crystal	symmetry	system	functional	configuration-coordinate difference ΔQ between the q = -2 and q = -3 equilibrium geometries [amu^½ Å]	largest atomic displacement between the -2 and -3 charge states [Å]
monoclinic hafnium oxide	P2$_1$/c	substitutional Rh impurity at the Hf site, spin state with total moment 1 μB for defect charge -2 and 0 μB for defect charge -3, metastable form of the defect at charge -3	HISS	7.61	1.02